At the r2SCAN+rVV10 level, a neutral missing tellurium atom in AlCd2CuTe4 (I-42m, No. 121) shows a change of the net moment by a vacancy of 0.00 μB. According to r²SCAN, a neutral Ga vacancy in CaPd3Ga2 (P6/mmm) has a change of the net moment by a vacancy of 0.00 μB. At the r2SCAN+rVV10 level, a neutral missing magnesium atom in Cs2MgSnTe4 (I-42m, No. 121) shows a change of the net moment by a vacancy of 0.00 μB. According to r2SCAN+rVV10, a neutral missing selenium atom in Ba2Se4Si (P21/m, No. 11) has a change of the net moment by a vacancy of 0.00 μB. According to r2SCAN+rVV10, a neutral missing nitrogen atom in La3MnN5 (I4/mcm, No. 140) has a change of the net moment by a vacancy of 2.99 μB. At the r²SCAN level, a neutral missing aluminum atom in defect chalcopyrite zinc aluminum selenide shows a change of the net moment by a vacancy of 1 μB. At the r2SCAN+rVV10 level, a neutral missing tellurium atom in cesium telluride (Cs2Te) (Fm-3m, No. 225) shows a change of the net moment by a vacancy of 0.00 μB. According to HSE06, a neutral missing oxygen atom in As4Ba3In2O16 (P21/c, No. 14) has a change of the net moment by a vacancy of 0.00 μB. At the r²SCAN level, a neutral missing indium atom in CaIn2Pt (Cmcm, No. 63) shows a change of the net moment by a vacancy of 0.00 μB. At the r²SCAN level, a neutral missing oxygen atom in AuO6Sm3 (P-1, No. 2) (remark: 4f moments left out) shows a change of the net moment by a vacancy of 0.00 μB. According to r²SCAN, a neutral missing oxygen atom in HgO10V4 (C2/m, No. 12) has a change of the net moment by a vacancy of 2 μB. At the r²SCAN level, a neutral missing copper atom in Cu2GeS2Se (Imm2, No. 44) shows a change of the net moment by a vacancy of 0.00 μB. According to r²SCAN, a neutral missing sulfur atom in AgSSb (Pnma, No. 62) has a change of the net moment by a vacancy of 0.00 μB. According to r²SCAN, a neutral missing oxygen atom in wolframite indium tantalate has a change of the net moment by a vacancy of 0.00 μB. At the r²SCAN level, a neutral missing copper atom in Cu5Pd5Sm2 (Pmmm, No. 47) (remark: 4f moments left out) shows a change of the net moment by a vacancy of 0.00 μB. At the r²SCAN level, a neutral missing sulfur atom in kesterite CZTS shows a change of the net moment by a vacancy of 0.00 μB.